Computed values

Q: What does r2SCAN+SOC give for Ge$_\text{Sn}$ in AgSbSn$_2$ (space group No. 166) (1-in-14 replacement) (remark: doubtful: it includes the strain energy of another functional's geometry)?
A: The energy of substitution is 0.4 eV.

Task: estimate the PBEsol result for Fe substituting for Co (next to 4 Co, 4 Ru and 4 Ta) in Ta2Ru3Co3 (space group P-4m2) (1 in 12).
Answer: energy of substitution 0.2 eV

Task: estimate the SevenNet-l3i5 (machine-learned potential) result for Co$_\text{Al}$ (11-fold site) in Al$_8$Fe$_5$ (space group No. 217) (1-in-16 replacement).
Answer: energy of substitution 0.1 eV

Q: What does r2SCAN give for Br$_\text{O}$ (site 3 of 5) in Cr$_2$H$_4$K$_2$MgO$_{10}$ (space group No. 2) (1-in-20 replacement) (remark: doubtful: it includes the strain energy of another functional's geometry)?
A: The energy of substitution is 2.0 eV.